Computed values

LiSi2O3N(001) surface (Pc) by DFT-r2SCAN => surface energy 1.7 J/m²
Mn3Fe4Pd(111) surface (Fmmm) by DFT-r2SCAN => surface energy 1.8 J/m²
Ba3Sn4Ge2(031) surface (Pnma) by DFT-r2SCAN => surface energy 0.5 J/m²
HfMnGe (P-62m), (20-21) surface by DFT-r2SCAN => surface energy 1.9 J/m²
Cs14(Te3)(PO4)4(001) surface (P1) by DFT-r2SCAN => surface energy 0.2 J/m²
NaIn3 (Pm-3m), (221) surface by DFT-r2SCAN => surface energy 0.4 J/m²
MgB2C2(001) surface (Cmce) by DFT-r2SCAN => surface energy 1.6 J/m²
NbVAs2(101) surface (P21/m) by DFT-r2SCAN => surface energy 1.3 J/m²
Bi2FeO5(10-1) surface (P1) by DFT-r2SCAN (remark: perhaps lowered by a distortion) => surface energy 0.4 J/m²
ScCoPdIn (P4/nmm), (112) surface by r2SCAN+rVV10 => surface energy 1.8 J/m²
SrCaAlAsO6(021) surface (Cm) by DFT-r2SCAN => surface energy 1.2 J/m²
Mn4OsIr2Ga(112) surface (P4/mmm) by DFT-r2SCAN => surface energy 2.0 J/m²